| crystal | space group | functional | density of electronic states g(E) within roughly 0.4 eV on either side of the Fermi level [states/eV per atom] | near-E_F spin polarization [%] | maximum site-projected spin moment [μB] |
|---|---|---|---|---|---|
| CaLaGdCu6 | P-6m2 | HISS | 0.468 | 4.98 | 7.235 |